{"formula": "W/o-Hf0.5Zr0.5O2/W stack in short circuit ((001)-oriented Pca2_1 film, (110)-oriented metal)", "case": "8 cation planes thick, ordered alloy, bcc W strained to fit the film, abrupt single-domain model, polarization counted from cubic fluorite, with Ru in place of the metal of the electrode's first plane at its top interface, polarized away from the top interface, planes counted from the interface that the polarization points away from", "xc": "r²SCAN+rVV10", "remark": "not checked against measurements", "out-of-plane component of the cation–anion relative polar displacement for cation layer 2 [Å]": 0.28, "out-of-plane component of the cation–anion relative polar displacement for cation layer 3 [Å]": 0.29, "out-of-plane component of the cation–anion relative polar displacement for cation layer 4 [Å]": 0.29, "out-of-plane component of the cation–anion relative polar displacement for cation layer 5 [Å]": 0.30, "out-of-plane component of the cation–anion relative polar displacement for cation layer 6 [Å]": 0.30, "out-of-plane component of the cation–anion relative polar displacement for cation layer 7 [Å]": 0.30}
{"formula": "alpha-quartz SiO2", "sg": "P3221", "case": "C–Ge defect pair (C_Si–Ge_Si), total spin moment of 1 μB in the -1 charge state and 0 μB in the -2 charge state", "xc": "HSE06 hybrid DFT", "remark": "one charge is never the lowest (negative U); the same atoms are lower as another defect; such values missed their lab check", "E(q = -1, Req of q = -2) − E(q = -1, Req of q = -1) [eV]": 1.80, "SHR in charge state -1, from the geometry of charge state -2": 56, "effective harmonic phonon energy of the q = -1 potential energy curve in the -1/-2 configuration coordinate diagram [meV]": 27, "E(q = -2, Req of q = -1) − E(q = -2, Req of q = -2) [eV]": 1.90, "SHR in charge state -2, from the geometry of charge state -1": 62, "effective harmonic phonon energy of the q = -2 potential energy curve in the -1/-2 configuration coordinate diagram [meV]": 26}
{"formula": "monoclinic Ga2O3", "case": "In–vacancy defect pair (In_Ga–V_Ga), charge -2, spin 1/2, on the Ga site with 4 O at a mean 1.84 Å and the Ga site with 6 O at a mean 2.00 Å, about Cs symmetry, nucleus: Ga with 6 O at 1.93 to 2.06 Å, part of the defect, 3.59 Å from the atom with the most spin", "xc": "HSE06 hybrid DFT", "⁶⁹Ga quadrupole coupling constant [MHz]": 10.0, "asymmetry parameter η": 0.41, "Voronoi atomic spin population ρ [electrons]": 0.000}
{"formula": "Cr(C4H6)(CO)4 in the solid state, C4H6 being SMILES C=CC=C", "case": "molecular crystal, space group P-1, Z = 2 in the primitive cell", "xc": "rev-vdW-DF2", "remark": "this method missed its lab check on differences between like compounds; probably too high, as the crystal has no thermal expansion or disorder", "sublimation entropy ΔS_sub at 298 K and 1 bar [J/(mol K)]": 204}
{"formula": "Nb(CH3)3Cl2* on Si-terminated NbSi2(10-12) precovered by N(CH3)2* at 3.3 nm⁻²", "case": "periodic surface cell of 1.53 square nanometres", "xc": "rev-vdW-DF2", "remark": "the layer rearranges into a higher form than its reference, and a lower one may exist; the search may have missed a lower arrangement of the layer", "d(Nb_ads–Si_surf), shortest [Å]": 2.51, "shortest Nb-Nb bond length at the adsorbate/surface interface [Å]": 3.28, "d(C_ads–Si_surf), shortest [Å]": 1.97, "d(C_ads–Nb_surf), shortest [Å]": 2.58, "d(H_ads–Nb_surf), shortest [Å]": 2.10, "d(Cl_ads–Nb_surf), shortest [Å]": 2.54}
{"formula": "amorphous InZnO_x (In/Zn = 1/2)", "case": "In atom (bonded to 5 O; 3.23 Å from the defect) at interstitial H (charge +1; as a hydroxyl; nearest metals Zn at 2.3 Å, In at 2.7 Å, Zn at 2.8 Å, In at 2.9 Å and Zn at 3.0 Å)", "xc": "HSE06 on r²SCAN geometries", "remark": "such values missed their lab check, which had only other elements; a learned potential made the glass; includes a lasting rearrangement of the glass", "¹¹⁵In quadrupolar coupling constant C_Q [MHz]": 239}
{"formula": "M-phase (P21/c) Hf0.5Zr0.5O2 (-111) film with 6 layers of metal ions and vacuum on both sides", "case": "layer-ordered Hf/Zr, (2×1) surface cell, no adsorbates, 2 Y on Hf sites with 1 O vacancy per 88 Å² cell, dopants in the middle layers", "xc": "LDA on r²SCAN+rVV10 geometries", "remark": "not checked against measurements", "doping reaction energy (reactant: bixbyite Y2O3, by-product: monoclinic HfO2) [eV per Y]": 0.687, "magnitude of the doping-induced change in the vacuum-level step [eV]": 0.16}
{"formula": "gas-phase ligand exchange Ru(acac)2(CO)2 + BH3 → RuH(acac)(CO)2 + BH2OC(CH3)(CHC(CH3)(O))", "case": "acac: acetylacetonate", "xc": "ωB97M-V//ωB97X-D3(BJ) (ωB97X-V for some structures)", "κ_Eckart (highest TS, 100 °C)": 1, "κ_Eckart (highest TS, 200 °C)": 1, "κ_Eckart (highest TS, 300 °C)": 1, "κ_Eckart (highest TS, 400 °C)": 1}
{"formula": "diffusion of the pair of substitutional Mg and a vacancy on Si sites along the (211) twin boundary in C11b WSi2", "xc": "DFT (PBEsol)", "remark": "not checked against measurements", "Em along [1-20] [eV]": 2.01, "Em along [21-5] [eV]": 2.01, "lowest activation energy for migration along the boundary minus that in the bulk [eV]": 1.19}
{"formula": "oxygen vacancy with added NH near the interface of orthorhombic HfO2(100) on amorphous SiO2", "case": "offset 0.3 Å from interface no. 1 toward the interior of the orthorhombic HfO2", "xc": "HISS", "remark": "one site in one model; a nearby site is lower; a lower state of another sort isn't counted; includes a wider rearrangement of the stack; its depth differs with its charge; not checked against measurements", "binding energy with respect to a gas-phase NH radical, positive when bound, with charge q = +2 before and after [eV]": 1.88}
{"formula": "SiF3-NHSiH3 + H3PO4 reaction in water (Si–N bond breaking, silicon nitride cluster model)", "case": "cluster-continuum, 1 added explicit waters, etchant at 1 M, addition–elimination via an adduct", "xc": "LC-ωPBE-D3(BJ)/SMD//B3LYP-D4", "remark": "this method missed its lab check", "ΔG of the reactant complex vs. separated reactants (25 °C) [kJ/mol]": 22.0, "Gibbs energy of activation Δ‡G for TS1 measured from the isolated reactants (formation of the Si-O bond, 25 °C) [kJ/mol]": 31.0, "Gibbs free energy at 25 °C of adduct intermediate Int1 referenced to the infinitely separated reactants [kJ/mol]": 6.8, "relative Gibbs energy of TS2 (hydrogen transfer, 25 °C, separated reactants as zero) [kJ/mol]": 18.2, "Gibbs free energy of the second intermediate (adduct) relative to the separated reactants at 25 °C [kJ/mol]": -15.9, "ΔG(TS3, Si–O formation) vs. separated reactants at 25 °C [kJ/mol]": -1.7}
{"formula": "amorphous InGaO_x (In/Ga = 1/2)", "case": "In atom (with a share of the trapped electrons; neighbours O at 2.19, 2.20 and 2.46 Å; nearest metal In at 3.01 Å; 2.85 Å from the defect) at interstitial H (charge -1; as a hydroxyl; nearest metals Ga at 2.5 Å, Ga at 2.6 Å, In at 2.9 Å, In at 3.1 Å and Ga at 3.3 Å)", "xc": "r2SCAN meta-GGA", "remark": "not checked against measurements; a learned potential made the glass; it may ionize in a larger cell; metals trap two of the electrons, and in HSE06 such forms are almost never as stable as charge +1; without the cell's charged background, about 0.2 eV higher per unit of positive charge; with the core hole its sign may differ", "initial-state In 1s core-level shift (CLS) from the mean In binding energy in the defect-free film [eV]": 0.16, "initial-state contribution to the In 1s binding energy shift, referenced to the same atom with no defect present [eV]": -0.30}
{"formula": "wurtzite GaN", "sg": "P63mc", "case": "Ga-site Ru (Ru_Ga), charge 0, spin 1/2, about Cs symmetry, nucleus: Ga with 4 N at 1.95 to 1.96 Å, 3.24 Å from the atom with the most spin, mean of 2 alike", "xc": "DD-PBE0 on HSE06 geometries", "remark": "the isotropic part lacks core polarization", "⁶⁹Ga isotropic hyperfine coupling [MHz]": 46.2, "⁶⁹Ga anisotropic hyperfine parameter b (A∥ = a + 2b) [MHz]": 2.11}
{"formula": "gas-phase reaction (EtCp)Rh(CO)₂ + CH3CH2OH → Rh(CH3CH2O)(CO)2 + EtCpH", "case": "EtCpH: 1-ethylcyclopentadiene", "xc": "ωB97M-V//ωB97X-D3(BJ)", "κ_Eckart (highest TS, 100 °C)": 1, "κ_Eckart (highest TS, 200 °C)": 1, "κ_Eckart (highest TS, 300 °C)": 1, "κ_Eckart (highest TS, 400 °C)": 1}
{"formula": "Al,Cl-codoped monoclinic Hf0.5Zr0.5O2 (P21/c) with Al on 6.25% of cation sites and Cl on 3.12% of anion sites", "case": "stress-free, Hf15Zr15Al2O62Cl2 SQS supercell, one configuration", "xc": "DFT (PBEsol)", "mean static k value at fixed strain": 19.4, "smallest principal static relative permittivity, strain-clamped": 16.4, "intermediate principal value of the clamped static dielectric tensor": 20.1, "largest principal static relative permittivity ε^S": 21.6}
{"formula": "clean cation-polar (A) InP(111)-2×2 surface", "case": "reaction Zn(CH3)2(g) → ZnCH3* + CH3* (dissociative adsorption; ZnCH3 goes to the P atom and CH3 to the In atom) at two bonded surface atoms (bare In and bare P), 1.80 nm² simulation cell", "xc": "transition-state theory on ωB97M-V//r²SCAN+rVV10", "remark": "r2SCAN+rVV10 missed its lab check on barriers", "log₁₀ of the rate of crossing the barrier from the gas, per free site, in s⁻¹, at p = 1 Torr and T = 400 °C": 4.2, "log₁₀ of the rate of crossing the barrier from the gas, per free site, in s⁻¹, at p = 1 Torr and T = 550 °C": 3.8, "log₁₀ of the rate of crossing the barrier from the gas, per free site, in s⁻¹, at p = 1 Torr and T = 700 °C": 3.5, "log10 of the rate constant in s⁻¹ from the adsorbed state at 400 °C": 11.3, "log10 of the rate constant in s⁻¹ from the adsorbed state at 550 °C": 11.5, "log10 of the rate constant in s⁻¹ from the adsorbed state at 700 °C": 11.6}
{"formula": "bare a-InGaZnO4 surface", "case": "one impact of a neutral 35 eV Ar atom, θ = 0° from the surface normal, impact parameter b = 0.86 Å (O, depth 2.0 Å) and 1.02 Å (Zn, depth 2.0 Å), T_slab = 0 K, depth = 0 at the topmost host atom, negative above", "xc": "r²SCAN molecular dynamics", "remark": "one trajectory, not a mean; a learned potential made the glass", "Ek(slab) after 274.9 fs [eV]": 11.74}
{"formula": "amorphous InGaZnO_x (In/Ga/Zn molar ratio 1/3/6)", "case": "O atom (bonded to 1 Ga and 3 Zn; 3.27 Å from the defect) at an O vacancy (charge 0; the missing O was bonded to 1 Ga and 2 Zn; nearest metals Zn at 1.3 Å, Ga at 1.6 Å, Ga at 2.8 Å, Zn at 2.9 Å and Zn at 3.4 Å)", "xc": "LAK on r²SCAN geometries", "remark": "such values missed their lab check; a learned potential made the glass", "¹⁷O C_Q [MHz]": 4.54}
{"formula": "SiMe3(NMe2) adsorbed on bare rutile GeO2(110)", "case": "coverage 0.93 per nm², intact", "xc": "HSE06-D3//r²SCAN+rVV10", "remark": "not checked against measurements; depends on the slab's thickness; at best metastable, as a reacted form is lower in r2SCAN+rVV10", "Ead (negative values indicate attraction to the surface) [eV]": -1.26}
{"formula": "interstitial N near the interface of SiO2 on Si3N4", "case": "5.6 Å into the amorphous SiO2 from interface 1, bonded to 1 O + 1 Si at charge 0, bonded to 1 O + 2 Si at charge -1", "xc": "HSE06 hybrid DFT", "remark": "one site in one model", "total spin magnetisation in charge state 0 [μB]": 1, "shortest bond length of the N atom, to O, charge state 0 [Å]": 1.352, "IAO atomic charge of N for the defect in charge state 0 [e]": -0.42, "maximum on-site spin moment from Hirshfeld partitioning, on N, charge state 0 [μB]": 0.64}
{"formula": "individual Ti adatom on Ir(111) at +3% (tensile) in-plane biaxial strain", "xc": "r²SCAN+rVV10", "remark": "not checked against measurements; the program warned about an electronic state", "adatom migration barrier for hopping in the most favorable direction [eV]": 0.459}
{"formula": "aqueous cleavage of the Si-Si bond of SiF-Si at a corner of a ten-atom cage cut from silicon and capped with H, as on a (111) face (a cluster model of silicon) by acid hydrolysis with H3O⁺", "case": "3 added explicit waters, c(etchant) = 1 mol/L, along the associative path", "xc": "LC-ωPBE-D3(BJ)/SMD//B3LYP-D4", "remark": "this method missed its lab check; a structure keeps a stray imaginary mode; probably too high, as the hydronium must stay beside the bond", "ΔG of the reactant complex vs. separated reactants (25 °C) [kJ/mol]": 36.0}
{"formula": "pristine (1-102) facet of α-phase Al2O3", "case": "O atom (bonded to H and C, and to Al of the surface; donating an H bond to O) of intact adsorbed MeOH, surface coverage 0.82 nm⁻²", "xc": "PBEsol ΔSCF on r²SCAN+rVV10 geometries", "remark": "not checked against measurements", "O 1s core-level shift (CLS) with respect to O bonded to H and C in gas-phase MeOH [eV]": -0.47}
{"formula": "decomposition of chemisorbed or physisorbed CH2CN to surface-bound CHCN and H on Co/Si-terminated CoSi2(110)", "xc": "rev-vdW-DF2", "remark": "not checked against measurements", "ΔE_rxn (species adsorbed separately) [eV]": 0.22}
{"formula": "HfZrO4", "sg": "Pc", "case": "F on O's site next to interstitial H, on the O site with 1 Hf + 2 Zr neighbours at a mean 2.11 Å, net spin 1 μB at charge -1 and 0 μB at charge -2", "xc": "r2SCAN meta-GGA", "remark": "one charge is never the lowest (negative U); one vibration describes it poorly; from an extrapolated curve; such values missed their lab check", "SHR in charge state -2, from the geometry of charge state -1": 62}
{"formula": "C2H6 adsorbed on aminated monoclinic HfO2(001), with 3.8 bridging NH2 and 3.8 bridging OH per nm²", "case": "coverage 0.95 per nm², intact", "xc": "ωB97M-V//r²SCAN+rVV10", "remark": "not checked against measurements; the surface is metastable, as it has a lower form", "Ead (negative values indicate attraction to the surface) [eV]": -0.35}
{"formula": "the reaction MoF6* → MoF5* + F* on Mo(321) precovered with 10.8 F per nm²", "case": "1.11 nm² cell", "xc": "RPBE//rev-vdW-DF2", "remark": "it may split as it lands; the reactant is unbound in this method, so this means little", "barrier height from the adsorbed reactant to the transition state [eV]": 0.10}
{"formula": "diffusion of the B interstitial or interstitialcy along the Σ5 (310)[001] symmetric tilt grain boundary in diamond-cubic Si", "case": "charge 0", "xc": "DD-PBE0", "remark": "not checked against measurements", "Em along [001] [eV]": 0.80, "Em along [1-30] [eV]": 0.95}
{"formula": "Al", "sg": "Fm-3m", "case": "random substitution of aluminum by molybdenum, concentration of 12.0 per 100 host sites", "xc": "DFT (PBEsol)", "root-mean-square displacement of atoms from their ideal lattice positions [Å]": 0.12, "ε₁,max over all cells, relative to the perfect crystal at equal volume, ±2 points [%]": 0.8}
{"formula": "scission of the Si-N bond of SiF3-NHSiH3 (a Si3N4 model cluster) by OH⁻ in aqueous solution", "case": "6 additional explicit water molecules, 1 M etchant, associative mechanism, second alternative to the lowest pathway found", "xc": "ωB97M-V/C-PCM//B3LYP-D4", "remark": "this method missed its lab check; ωB97M-V's Si-N barriers are far below those from measured etch rates", "free energy of activation ΔG_act (25 °C, max. rise from reactants or any prior minimum) [kJ/mol]": 74.2}
{"formula": "the aqueous cleavage of the Ti-N bond of Ti(OOH)(OH)2-NHTi(OH)3 (a cluster model of titanium nitride in peroxide) by HO2⁻ (keeping its O-O bond)", "case": "3 further explicit waters, etchant at 1 mol/L, an alternative to the lowest path found, a path on which the metal first binds the new group", "xc": "r²SCAN-D4/SMD//B3LYP-D4", "remark": "this method missed its lab check; the metal has fewer neighbors than in many solids, so may react far more easily than its film; the metal may hold too few waters; ωB97M-V's barriers on metals are below measured ones; forms with a further bridge, which can be much lower, were left out", "free energy of activation ΔG_act (25 °C, max. rise from reactants or any prior minimum) [kJ/mol]": 47.7}
{"formula": "the aqueous oxidation of the Si-Sb bond of SiH2(OH)-SbH2 (a cluster model of antimony-doped silicon) by H2O2 with HF", "case": "3 further explicit waters, etchant at 1 mol/L, its parts already together, one-step oxidation", "xc": "ωB97M-V/SMD//B3LYP-D4", "remark": "this method missed its lab check", "free energy of activation ΔG_act (25 °C, max. rise from reactants or any prior minimum) [kJ/mol]": 91.4, "log10(k_Eyring/s⁻¹) per bond at 25 °C with 1 mol/L pre-associated etchant": -3.2}